First-principles data

the aqueous reaction CH3C(O)OOH + Si(SiH3)3(SiH2OH) → CH3COOH + Si(SiH3)3(OSiH2OH), undissociated molecules at 1 mol/L in pure water, no explicit solvent by ωB97M-V/C-PCM//B3LYP-D4 (remark: checked against only a few measurements) -> reaction Gibbs energy Δ_rG at 25 °C -501.6 kJ/mol